At the r2SCAN on PBEsol geometries level, randomly placed Zn atoms on Al sites in NiAl [Pm-3m] (25.0 per 100 lattice sites, or 50% of the Al sites) shows an approximate percentage of the projected density of states at E$_F$ on Ni atoms of 89 %, an approximate percentage of the projected density of states at E$_F$ on Al atoms of 3 % and an approximate percentage of the projected density of states at E$_F$ on Zn atoms of 7 %.
According to r2SCAN on PBEsol geometries, atomic site-swapping disorder in Al$_3$Y [P6$_3$/mmc] (long-range order parameter S = 0.75, with 1 fully ordered and 0 fully disordered) (remark: the lattice partly rebuilt itself on relaxing) has an approximate percentage of the projected density of states at E$_F$ on Y atoms of 67 % and an approximate percentage of the projected density of states at E$_F$ on Al atoms of 33 %.